Calculated properties

Al(CH3)2Cl* dissociation into Al(CH3)2* and Cl* on Al-terminated Al3Ti(110) with 15.0 preadsorbed F atoms per nm² (in-plane cell area 1.4 nm²) was studied in r2SCAN+rVV10//rev-vdW-DF2 (remark: the same calculation in rev-vdW-DF2 missed its lab check on clean surfaces' barriers; the surface itself rearranges; the layer rearranges into a higher form than its reference, and a lower one may exist; the layer has a lower arrangement that the search missed; may include a further rebuilding of the surface; only an estimate, as no saddle converged), where its forward barrier Ea,fwd, referenced to the adsorbed reactant equals 0.00 eV. Within r2SCAN+rVV10//rev-vdW-DF2, the surface reaction HBr(a) → Br(a) + H(a) over Si-terminated Mo3Si(110) precovered by Br at 7.4 per nm² (in-plane cell area 1.35 nm²) (remark: the same calculation in rev-vdW-DF2 missed its lab check on clean surfaces' barriers; the layer rearranges into a higher form than its reference, and a lower one may exist) is found to have a forward barrier Ea,fwd, referenced to the adsorbed reactant of 1.04 eV, a reverse reaction barrier with respect to separately adsorbed products of 1.21 eV and an ETS relative to the gas-phase reactant of 0.76 eV.